* Sc(BF4)3 (space group P63/m): DFT-HSE06 calculated bandgap 7.86 eV